compound & symmetry & method & result \\
\hline
Mg2TiSiN4 & Pmn21 & r2SCAN & rms displacement at 298 K (Mg, a) 0.069 Å; rms displacement at 298 K (Mg, b) 0.068 Å; rms displacement at 298 K (Mg, c) 0.080 Å; rms displacement at 298 K (Ti, a) 0.056 Å; rms displacement at 298 K (Ti, b) 0.057 Å; rms displacement at 298 K (Ti, c) 0.063 Å \\
BeCdSn$_2$P$_4$ & I$\bar{4}$, #82 & r2SCAN & rms displacement at 298 K (Be, c) 0.099 Å; rms displacement at 298 K (Be, perpendicular to c) 0.101 Å; rms displacement at 298 K (Cd, c) 0.104 Å; rms displacement at 298 K (Cd, perpendicular to c) 0.105 Å; rms displacement at 298 K (Sn, c) 0.085 Å; rms displacement at 298 K (Sn, perpendicular to c) 0.088 Å \\
gamma-calcium orthogermanate & - & r2SCAN & rms displacement at 298 K (O, a) 0.091 Å; rms displacement at 298 K (O, b) 0.087 Å; rms displacement at 298 K (O, c) 0.081 Å \\
LiSr$_3$RuO$_6$ & R$\bar{3}$c, #167 & r2SCAN & rms displacement at 298 K (O, c) 0.089 Å; rms displacement at 298 K (O, perpendicular to c) 0.088 Å \\
HgZnTe$_2$ & I$\bar{4}$2d, #122 & r²SCAN+rVV10 & rms displacement at 298 K (Hg, c) 0.178 Å; rms displacement at 298 K (Hg, perpendicular to c) 0.170 Å; rms displacement at 298 K (Zn, c) 0.136 Å; rms displacement at 298 K (Zn, perpendicular to c) 0.138 Å; rms displacement at 298 K (Te, c) 0.125 Å; rms displacement at 298 K (Te, perpendicular to c) 0.124 Å \\
AgAlSe$_2$ (silver aluminum selenide) & P3m1, #156 & r2SCAN & rms displacement at 298 K (Ag, c) 0.099 Å; rms displacement at 298 K (Ag, perpendicular to c) 0.375 Å; rms displacement at 298 K (Al, c) 0.129 Å; rms displacement at 298 K (Al, perpendicular to c) 0.107 Å; rms displacement at 298 K (Se, c) 0.105 Å; rms displacement at 298 K (Se, perpendicular to c) 0.096 Å \\
Y3GaS6 & Cmc21 & r2SCAN & rms displacement at 298 K (S, a) 0.090 Å; rms displacement at 298 K (S, b) 0.093 Å; rms displacement at 298 K (S, c) 0.090 Å \\
orthorhombic neodymium manganite & - & r²SCAN+U & rms displacement at 298 K (Nd, a) 0.073 Å; rms displacement at 298 K (Nd, b) 0.066 Å; rms displacement at 298 K (Nd, c) 0.068 Å; rms displacement at 298 K (Mn, a) 0.074 Å; rms displacement at 298 K (Mn, b) 0.059 Å; rms displacement at 298 K (Mn, c) 0.059 Å \\